Simulation summary

CHGNet 0.3.0 (machine-learned potential) run on Nb2CN in Pm, -3% biaxial strain in the (100) plane finished: strain energy = 13.86 meV/atom, average in-plane stress (σxx + σyy)/2 (tensile > 0) = -7.105 GPa
CHGNet 0.3.0 (machine-learned potential) run on LaCo5 in Cccm, #66, uniaxial [010] strain of -3.6% finished: strain energy = 5.758 meV/atom, σ_uniaxial (tensile > 0) = -3.518 GPa
MACE-MPA-0 (machine-learned potential) run on LaNi2Zn in P6_3/mmc, #194, +3% biaxial strain parallel to (10-10), zero out-of-plane strain finished: strain energy = 15.94 meV/atom, average in-plane stress (σxx + σyy)/2 (tensile > 0) = 4.707 GPa
SevenNet-0 (machine-learned potential) run on FeNi2Ge in P4/mmm, #123, ε_biax = -2% in the (001) plane (remark: not the ground state) finished: strain energy = 4.261 meV/atom, average in-plane stress (σxx + σyy)/2 (tensile > 0) = -2.914 GPa
PBE run on InAlN2 in P3m1, #156, uniaxially strained by +3% along [0001], zero transverse strain finished: strain energy = 10.24 meV/atom, σ_uniaxial (tensile > 0) = 8.620 GPa
PET-MAD-S 1.6 (machine-learned potential) run on Si2N2O in Cmc2_1, #36, uniaxial [100] strain of -1% finished: strain energy = 1.048 meV/atom, σ_uniaxial (tensile > 0) = -2.797 GPa
GFN1-xTB (tight binding) run on Ga4P3As in Amm2, #38, uniaxial [100] strain of +2.25% finished: strain energy = 3.184 meV/atom, σ_uniaxial (tensile > 0) = 1.985 GPa
PBEsol run on In2GaP3 in Imm2, #44, uniaxial [001] strain of -0.8% finished: strain energy = 0.333 meV/atom, σ_uniaxial (tensile > 0) = -0.537 GPa
PET-OMAD-S (machine-learned potential) run on RbAlO2 in Fd-3m, #227, ε_biax = -0.8% in the (111) plane finished: strain energy = 1.436 meV/atom, average in-plane stress (σxx + σyy)/2 (tensile > 0) = -1.766 GPa
MACE-MPA-0 (machine-learned potential) run on Sr2RuSnO6 in I4/m, #87, uniaxial [110] strain of -0.75% (remark: not the ground state) finished: strain energy = 0.401 meV/atom, σ_uniaxial (tensile > 0) = -1.316 GPa
PBE+D3(BJ) run on Mo2Se3Te in P3m1, #156, -2.25% biaxial strain parallel to (0001), zero out-of-plane strain finished: strain energy = 14.96 meV/atom, average in-plane stress (σxx + σyy)/2 (tensile > 0) = -5.229 GPa
MACE-MPA-0 (machine-learned potential) run on VSi in Amm2, #38, uniaxial [001] strain of -1% (remark: doubtful: it relaxed to a cell whose proportions differ from the given one's by over 8%) finished: strain energy = 0.318 meV/atom, σ_uniaxial (tensile > 0) = -0.788 GPa
LDA run on GeScSbTe4 in R3m, #160, ε_biax = +1.6% in the (0001) plane finished: strain energy = 3.281 meV/atom, average in-plane stress (σxx + σyy)/2 (tensile > 0) = 1.180 GPa
GFN1-xTB (tight binding) run on In2Ga3N5 in C2, -1% uniaxial strain along [010] finished: strain energy = 0.357 meV/atom, σ_uniaxial (tensile > 0) = -0.810 GPa
PET-OMAD-S+D3(BJ) (machine-learned potential) run on Hf2ZrS6 in C2/m, #12, ε_biax = -1% in the (001) plane finished: strain energy = 2.108 meV/atom, average in-plane stress (σxx + σyy)/2 (tensile > 0) = -1.675 GPa
PBE run on galena (PbS) in Fm-3m, +2.25% biaxial strain in the (001) plane finished: strain energy = 10.30 meV/atom, average in-plane stress (σxx + σyy)/2 (tensile > 0) = 2.667 GPa
r2SCAN run on TaNbP2 in Imm2, #44, ε_biax = -1% in the (010) plane finished: strain energy = 3.682 meV/atom, average in-plane stress (σxx + σyy)/2 (tensile > 0) = -3.504 GPa
PET-OMat-S (machine-learned potential) run on Sn2Si4C5Ge in P3m1, #156, ε_biax = -1.5% in the (0001) plane finished: strain energy = 5.425 meV/atom, average in-plane stress (σxx + σyy)/2 (tensile > 0) = -4.136 GPa
PET-OMat-S (machine-learned potential) run on Mn2CoNiGe2 in P-6m2, #187, ε_biax = -1.5% in the (0001) plane finished: strain energy = 6.360 meV/atom, average in-plane stress (σxx + σyy)/2 (tensile > 0) = -5.595 GPa
PBE run on Hf3ZrO8 in P-42m, -1.5% biaxial strain in the (001) plane finished: strain energy = 8.990 meV/atom, average in-plane stress (σxx + σyy)/2 (tensile > 0) = -8.532 GPa
PBEsol run on zinc-blende ZnSe, ε_biax = -2.25% in the (110) plane finished: strain energy = 9.081 meV/atom, average in-plane stress (σxx + σyy)/2 (tensile > 0) = -2.762 GPa
optB88-vdW run on CaCu5-type YCu5 in P6/mmm, -1.5% biaxial strain in the (0001) plane finished: strain energy = 4.173 meV/atom, average in-plane stress (σxx + σyy)/2 (tensile > 0) = -3.033 GPa
PBE run on Na6Sn2S7 in C2/c, #15, -2.25% biaxial strain parallel to (100), zero out-of-plane strain finished: strain energy = 4.948 meV/atom, average in-plane stress (σxx + σyy)/2 (tensile > 0) = -1.441 GPa
rev-vdW-DF2 run on wurtzite CdSe in P6_3mc, #186, uniaxial [0001] strain of +2% finished: strain energy = 1.982 meV/atom, σ_uniaxial (tensile > 0) = 1.118 GPa
PBE run on Cu2CdTiTe4 in I-42m, #121, uniaxial [110] strain of +0.5% finished: strain energy = 0.084 meV/atom, σ_uniaxial (tensile > 0) = 0.198 GPa
GFN1-xTB (tight binding) run on Bi8Te9 in R-3m, #166, +2% biaxial strain parallel to (0001), zero out-of-plane strain finished: strain energy = 9.914 meV/atom, average in-plane stress (σxx + σyy)/2 (tensile > 0) = 2.357 GPa
MACE-MPA-0+D3(BJ) (machine-learned potential) run on LaYAl2O6 in P4/mmm, #123, strained +1.5% in shear between [110] and [001] finished: strain energy = 1.026 meV/atom, tangential stress = 2.113 GPa
PBE+D3(BJ) run on SnSiO4 in P2, #3, +1.6% biaxial strain parallel to (100), zero out-of-plane strain finished: strain energy = 1.664 meV/atom, average in-plane stress (σxx + σyy)/2 (tensile > 0) = 1.183 GPa
GFN1-xTB (tight binding) run on Co3ZnSi5 in P3m1, +1.2% biaxial strain in the (0001) plane finished: strain energy = 2.955 meV/atom, average in-plane stress (σxx + σyy)/2 (tensile > 0) = 2.595 GPa
GFN1-xTB (tight binding) run on InAl2P3 in Cmc21, -2.25% biaxial strain in the (001) plane, other dimensions held finished: strain energy = 12.76 meV/atom, average in-plane stress (σxx + σyy)/2 (tensile > 0) = -4.179 GPa
PBE run on SnWO5 in Pmc21, +2% biaxial strain in the (100) plane finished: strain energy = 4.360 meV/atom, average in-plane stress (σxx + σyy)/2 (tensile > 0) = 2.038 GPa
PBEsol run on InGaO3 in R3c, #161, strained +1.8% in shear between [1-100] and [11-20] finished: strain energy = 0.930 meV/atom, tangential stress = 1.496 GPa